[DFT-r2SCAN] Ta5AlSi2 in I4/mcm: average QTAIM atomic volume of Ta = 16.7 Å3, average QTAIM atomic volume of Al = 13.7 Å3, average QTAIM atomic volume of Si = 16.1 Å3
[r2SCAN+U] CuF6Te in Cc: average QTAIM atomic volume of Cu = 10.9 Å3, average QTAIM atomic volume of Te = 14.5 Å3, average QTAIM atomic volume of F = 14.9 Å3
[r2SCAN+U] CaFeGe2O6 in P21/c: energy above the convex hull = 24 meV/atom, crystallographic density Dx = 4.69 g/cm^3
[r2SCAN+U] CuMn2O5 in C2/c: mean Bader charge on copper atoms = 1.27 e, mean Bader charge on manganese atoms = 2.02 e, mean Bader charge on oxygen atoms = -1.06 e
[DFT-r2SCAN] InS6Ti3 in R-3: bulk modulus = 31 GPa
[r2SCAN+U] CuO8Se2Sr in P-1: enthalpy of formation = -1.31 eV per atom
[DFT-r2SCAN] AlIr4La2Sn3 in P-4m2: interband part of Im ε(ω) at a photon energy of 0.5 eV = 42, interband part of Im ε(ω) at a photon energy of 0.75 eV = 42, interband part of Im ε(ω) at a photon energy of 1 eV = 26, interband part of Im ε(ω) at a photon energy of 1.25 eV = 27, interband part of Im ε(ω) at a photon energy of 1.5 eV = 20, interband part of Im ε(ω) at a photon energy of 2 eV = 17
[DFT-r2SCAN] AlMn2Sc in P4mm: per-atom electron population of the occupied Sc(3d) states = 2.0, occupied Sc 3d band center relative to the Fermi level = -1.30 eV, per-atom electron population of the occupied Mn(3d) states = 5.6, occupied Mn 3d band center relative to the Fermi level = -2.97 eV, per-atom electron population of the occupied Al(3p) states = 2.7, occupied Al 3p band center relative to the Fermi level = -2.92 eV
[DFT-r2SCAN] MnPd2Ag in P4/mmm: cell volume per atom = 15.4 Å3/atom
[r2SCAN+rVV10] AgPb4O4Cl in P4/n: average QTAIM atomic volume of Ag = 18.8 Å3, average QTAIM atomic volume of Pb = 26.5 Å3, average QTAIM atomic volume of O = 14.0 Å3, average QTAIM atomic volume of Cl = 27.2 Å3
[r2SCAN+rVV10] ZrGeTeSe3 in Cmc21: intralayer electron effective mass = 0.43 m0, density of states effective mass for electrons = 0.89 m0, conduction-band effective DOS at 300 K = 2.1e+19 cm^-3, energy separation between the two lowest conduction bands = 0.00 eV, effective mass of holes = 0.51 m0, hole eff. mass (in-plane) = 0.48 m0
[r2SCAN+rVV10] C24H16Au2N8Pt in P-1: hole eff. mass (a direction) = 5.7 m0, m* of holes at 14° from the c-axis = 11 m0
[DFT-r2SCAN] N2Zr5 in C2/c: intraband plasma frequency = 2.17 eV, rms band velocity at the Fermi level = 2.33 ×10⁵ m/s, ρλ = 26.3 ×10⁻¹⁶ Ω m², lowest Drude plasma frequency = 2.01 eV, ħω_p (max) = 2.39 eV, resistivity–mean free path product along the best axis = 20.9 ×10⁻¹⁶ Ω m²
[DFT-r2SCAN] Ir5La2Zn5 in Pmmm: interband part of Im ε(ω) at a photon energy of 3 eV = 11, interband part of Im ε(ω) at a photon energy of 5 eV = 7.1
[r2SCAN+U] Ca2MnNiO6 in P312: modulus of elasticity in shear = 58.4 GPa, elastic modulus = 151 GPa, lateral contraction ratio ν = 0.29, crystallographic density Dx = 3.87 g/cm^3, K = 116 GPa, universal anisotropy index (5G_V/GR + KV/KR − 6) = 0.67
[DFT-r2SCAN] MnMoTa4 in P4/mmm: ħω_p (intraband, unscreened) = 5.82 eV, lowest of the three principal unscreened plasma energies = 4.03 eV, energy of the lowest plasmon mode = 22.30 eV, αs (opaque sample) = 38 %, visible transmittance T_vis at a film thickness of 10 nm = 15 %, hyperbolic bandwidth = 0.00 eV
[r2SCAN+rVV10] Pa2Br5 in P21/m: electron effective mass m* = 17.00 m0
[DFT-r2SCAN] Ti2VPt in Ama2: calculated energy band gap = 0.00 eV
[DFT-r2SCAN] Bi2F8Sn in C2/m: me* (14° from [10−1]) = 0.63 m0, me* (14° from [101]) = 1.4 m0, electron effective mass along [010] = 13 m0
[DFT-r2SCAN] AuNi5Te8 in F-43m: enthalpy of formation = -0.19 eV per atom
[DFT-r2SCAN] Er3Pd8Sb4 in Fm-3m: Er 5d partial density of states at the Fermi level per eV per Er atom = 0.65, Pd 4d partial density of states at the Fermi level per eV per Pd atom = 0.46, Sb 5s partial density of states at the Fermi level per eV per Sb atom = 0.053, Sb 5p partial density of states at the Fermi level per eV per Sb atom = 0.50
[DFT-r2SCAN] AlHSiSr in P3m1: elastic stiffness C11 = 150 GPa, elastic stiffness C12 = 39.6 GPa, elastic stiffness C13 = 22.3 GPa, elastic stiffness C33 = 71.8 GPa, elastic stiffness C44 = 42.6 GPa, elastic stiffness C14 = -15.1 GPa
[DFT-r2SCAN] AgLaMgZn in F-43m: per-atom electron population of the occupied La(5d) states = 3.2, occupied La 5d band center relative to the Fermi level = -1.63 eV, per-atom electron population of the occupied La(4f) states = 0.1, occupied La 4f band center relative to the Fermi level = -1.64 eV, per-atom electron population of the occupied Ag(4d) states = 9.8, occupied Ag 4d band center relative to the Fermi level = -4.93 eV
[DFT-r2SCAN] AuCuNi2Zn4 in R-3m: per-atom electron population of the occupied Zn(3d) states = 10, occupied Zn 3d band center relative to the Fermi level = -7.62 eV